Calculated properties

## amorphous In2O3 (a-In2O3), In atom (with a share of the trapped electrons; neighbours O at 2.24, 2.24, 2.26, 2.32 and 2.41 Å; nearest metal In at 3.04 Å; 1.75 Å from the defect) at an O vacancy (charge 0; the missing O was bonded to 3 In; nearest metals In at 1.5 Å, In at 1.8 Å, In at 3.0 Å, In at 3.6 Å and In at 3.7 Å)
r2SCAN ΔSCF results
remark: not checked against measurements; a learned potential made the glass
ΔBE(In 3d) relative to the In mean in the defect-free film: -0.10 eV

## α-Al2O3 (R-3c), interstitial Rh, net spin 0 μB at charge +3 and 1 μB at charge +2, in a metastable form at charge +3
r2SCAN results
remark: this method missed its lab check
E(3+/2+) - E_VBM: 2.51 eV
E_CBM - E(3+/2+): 4.64 eV

## Σ43 (335)[1-10] symmetric tilt grain boundary in fcc Ir
r2SCAN + Landauer transport results
remark: this method missed its lab check
specific resistance: 0.598 fΩ m²
mean electron reflectance: 54.0 %
Landauer conductance per unit cross-sectional area: 0.9032 ×10¹⁵ S/m²

## MgF2(110) slab, ligand transfer F* + SiCl2(CH3)2 → Cl* + SiFCl(CH3)2, which hands Cl to a top Mg atom (originally bonded to 5 F), surface unit cell of 1.58 nm²
ωB97M-V//r2SCAN+rVV10 results
remark: not checked against measurements; the ligand ends on another atom
energy change of reaction, separated reactants to products after desorption: -0.13 eV
energy change on desorption of the gaseous product: 0.83 eV

## TiN(111) capped by 1 ML O in the next-layer N positions, with one in three O bearing H, reaction OH* + BuPO3H2 → O2P(OH)Bu* + H2O (BuPO3H2 = butylphosphonic acid), 0.93 nm² supercell, gas pressure 10 Pa
transition-state theory on rev-vdW-DF2//r2SCAN+rVV10 results
remark: this method missed its lab check on sticking probabilities; from a constrained structure, not a true saddle; with estimated vibrations
activation energy of the reaction from the adsorbed state, from the local Arrhenius slope at 250 °C: 2.51 eV
log10 k_fwd (k_fwd in s⁻¹, adsorbed reactant) at 250 °C: -12.9
log10 of the fraction of impinging molecules that react at 250 °C: -18.3

## fluorinated m-HfO2(-111) slab with F coverage of 18.3 nm⁻², one impact of a neutral 25 eV H atom, normal incidence, impact parameters 1.14 Å to F (1.0 Å above the surface) and 1.30 Å to Hf (0.5 Å below), slab at 0 K, depth measured from the topmost host atom, positive inward
r2SCAN molecular dynamics results
remark: one trajectory, not a mean
PE gain (t = 0.1 fs): -0.02 eV
PE gain (t = 1 fs): 0.02 eV
PE gain (t = 2 fs): 0.28 eV
PE gain (t = 2.9 fs): 1.06 eV
PE gain (t = 3.8 fs): 1.72 eV
PE gain (t = 4.8 fs): 2.28 eV

## W(110) (clean surface), Cl atom (in Cl4Mo; bonded to Mo, and to 3 W of the surface; one of 2 alike) of the adsorbed product of the step MoCl5 → MoCl4* + Cl*, areal coverage of 0.88 per square nanometer
r2SCAN+rVV10 results
remark: the product may have lower forms
r(Cl-Mo): 2.59 angstrom
closest Cl–W contact distance to the surface: 2.53 angstrom
maximum bond length r_max(Cl–W_surf): 2.84 angstrom
height along the surface normal, measured from the adsorbate-free slab's topmost heavy atom: 2.1 angstrom

## rearranged form of α-cristobalite SiO2(101) with NH2, after replacing 4.9 NH2 per nm² by Cl, surface unit cell of 1.63 nm²
RPBE//r2SCAN+rVV10 results
remark: the surface is metastable, as it has a lower form
change in vacuum level on surface modification, aligned to the potential in the slab interior: 2.07 eV

## charge-compensated Ca-doped tetragonal HfO2 (P42/nmc) with Ca on 3.12% of cation sites and vacancies on 1.56% of O sites, film constrained in plane to the (111) net of the polar phase, biaxially strained by +2%, own lowest-energy orientation, alloy modeled by one Hf31CaO63 SQS
HSE06 on r2SCAN+rVV10 geometries results
remark: the same calculation in r2SCAN+rVV10 missed its lab check; the tetragonal cell is distorted, and is tetragonal only on average
film energy relative to the polar orthorhombic phase (Pca2_1) film: 33.3 meV per formula unit

## the reaction Rh(acac)* → Rh(CH3C(O)CHC(CH2)O)* + H* on Si-terminated MnP-type RhSi(011) (axes b < a < c), acac: acetylacetonate
rev-vdW-DF2 results
remark: the barrier may be too low, as DFT didn't follow the whole path
C-H separation at the saddle point for the dissociating bond: 1.62 angstrom
modulus of the imaginary harmonic frequency of the transition structure on a rigid slab: 764 1/cm
net Bader charge of the adsorbate at the transition state: -1.51 e
zero-point energy contribution to the forward activation barrier: -0.13 eV

## F/Si(100), coverage 1.7 F nm⁻², adsorbed on the clean p(2×2) buckled-dimer reconstruction, removal of one surface atom as SiF2(g), surface unit cell of 1.18 nm²
r2SCAN+rVV10 results
remark: not checked against measurements; an upper bound
E_rem, lowest value among the sites found, any ligands sourced from the surface: 4.80 eV

## the reaction Zn(C2H5)2* + MoF5* → Zn(C2H5)2F* + MoF4* on Mo(110)
optB88-vdW//rev-vdW-DF2 results
remark: the same calculation in rev-vdW-DF2 missed its lab check; no saddle, as the path falls straight to the products; the top lies below the separated reactants or products
ΔE_max of the proposed path vs. separately adsorbed reactants: -0.09 eV

## amorphous InGaZnO4 generated with a cooling rate of 270 K/ps, O atom (bonded to 2 In and 1 Ga; 3.78 Å from the defect) at an O vacancy holding one H (charge +1; as H on metal; the missing O was bonded to 2 In and 1 Ga; nearest metals Ga at 1.9 Å, In at 2.1 Å, In at 2.5 Å, Ga at 3.5 Å and In at 3.5 Å)
r2SCAN results
remark: such values missed their lab check; a learned potential made the glass; the sign means little, as η is near 1
¹⁷O quadrupole coupling constant (C_Q): 4.58 MHz
η (EFG): 0.95

## A-type lanthanum oxide, interstitial hafnium diffusion, path: the lowest for long-range travel within one plane, charge +4
HSE06 results
remark: not checked against measurements
barrier height for migration: 1.57 eV
activation volume for migration (positive when the barrier increases with pressure): 6.1 Å3
rate of change of the diffusion barrier with equibiaxial tensile strain in the (001) plane: -76 meV/%
lowest (signed) strain coefficient of the migration energy among orientations, under uniaxial tension along [100]: -78 meV/%
max. dE_m/dε over orientations (uniaxial stress ∥ [100], tensile ε > 0): 38 meV/%

## Rh(111) (clean surface), C atom (in C8H10O2Ru; bonded to 3 C and Ru; one of 2 alike) of the adsorbed product of the step Ru(dmbd)(CO)3 → Ru(dmbd)(CO)2* + CO* (dmbd = 2,3-dimethylbutadiene), areal coverage of 1.01 per square nanometer
PBEsol ΔSCF on r2SCAN+rVV10 geometries results
remark: its lab check passed, but had no case like this; the product may have lower forms; a charge-transfer final state, so the main line may lie higher
C 1s core-level binding energy relative to EF (calibrated against one experimental peak): 284.52 eV

## HfO2 (polar orthorhombic, No. 29) doped with Ga and Nb on 12.5% and 12.5% of the cation sites respectively, stress-free, one Hf24Ga4Nb4O64 SQS, homogeneous ferroelectric reversal along the tetragonal-mediated path
r2SCAN results
remark: not checked against measurements; the tetragonal structure is distorted
activation barrier for ferroelectric switching: 13.2 meV per formula unit
reaction energy of polarization switching, E_final − E_initial, without dopant rearrangement: -12.4 meV per formula unit
c-axis spontaneous polarization, half the polarization change on switching: 30.5 μC cm⁻²

## bond-breaking step that turns adsorbed SiClI into adsorbed SiI plus chlorine adatom on Co/Si-terminated CoSi(100)
harmonic transition-state theory on r2SCAN+rVV10//rev-vdW-DF2 results
remark: the same calculation in rev-vdW-DF2 missed its lab check on barriers; the slab's lower magnetic state isn't used
log₁₀ of the forward rate constant kf (s⁻¹) at 200 °C: 9.4
log₁₀ of the forward rate constant kf (s⁻¹) at 300 °C: 10.0
log₁₀ of the forward rate constant kf (s⁻¹) at 400 °C: 10.3
log10 kb (s⁻¹ per site, unit coverages) at 300 °C: 9.4

## α-germanium selenide (Pnma, #62), selenium-site boron
r2SCAN+rVV10 results
remark: this charge state isn't settled
shortest B–Se separation, defect charge +3: 1.99 angstrom
off-center displacement of B (charge state +3): 1.56 angstrom
shortest B–Ge separation, defect charge 0: 2.12 angstrom
off-center displacement of B (charge state 0): 1.13 angstrom
shortest B–Ge separation, defect charge -2: 2.11 angstrom
off-center displacement of B (charge state -2): 0.27 angstrom

## the reactant complex of the gas-phase oxidative addition RhCp + H2O → RhHCp(OH), triplet
PW6B95-D3(BJ)//ωB97X-D3(BJ) results
remark: not checked against measurements
ΔH(298 K) relative to separated reactants: -51.4 kJ mol⁻¹

## bare Ru(0001), surface Ru atom (bonded to H and 9 Ru, and to Si of the adsorbate; 0.1 Å above the adsorbate-free surface's top heavy atom; one of 2 alike) beside reacted SiH2Cl2 (split into Cl2Si (on Ru) and 2 × H (on Ru)), coverage 0.99 per nm²
PBEsol ΔSCF on r2SCAN+rVV10 geometries results
remark: its lab check passed, but had no case like this; other products may be lower
Ru 3d5/2 core-level binding energy relative to EF (calibrated against one experimental peak): 279.63 eV
Ru 3d5/2 BE shift from the substrate signal: -0.36 eV

## the transition state for diffusion of O into the Ru/Si-terminated CsCl-type RuSi(110) surface, the most weakly bound atom of an adsorbed layer of 5.5 O atoms/nm² (4 per cell), with the others left on the surface, between its most stable site on the surface and that 2.15 to 4.3 Å deep
rev-vdW-DF2 results
remark: the layer reconstructs the surface, and other reconstructions may be lower
z(O) − z(top atoms of clean surface): -2.77 angstrom
O–Si NN distance: 1.75 angstrom
O–Ru NN distance: 2.05 angstrom
distance from O to its nearest O neighbor in the adlayer: 4.19 angstrom
net charge on oxygen (Bader partitioning): -1.46 e

## khatyrkite (copper dialuminide), aluminum vacancy
r2SCAN results
remark: not checked against measurements
lowest eigenvalue of the elastic dipole tensor (positive for lattice expansion): -4.5 eV
second-largest principal component of the elastic dipole tensor (positive if the defect expands the lattice): -3.6 eV
maximum eigenvalue of the elastic dipole tensor Pij (positive = expansive): 0.0 eV

## the reaction SiH4* → SiH3* + H* on Si-terminated tetragonal MoSi2(112) precovered with 7.3 O per nm², 1.24 nm² cell
RPBE//rev-vdW-DF2 results
remark: the layer has a lower arrangement that the search missed; the surface itself rearranges; counts from the reactant's rearranged layer; may include a further rebuilding of the surface; it binds differently on the clean surface
transition-state energy relative to that on the clean surface, both referenced to the gas phase: 0.14 eV

## Al0.75Sc0.25N:P (wurtzite, 2.08% of anion sites substituted), unstressed, disorder represented by a single Al36Sc12PN47 quasirandom cell
LDA results
remark: not checked against measurements
unit-cell dimension a: 3.221 angstrom
unit-cell parameter c: 4.949 angstrom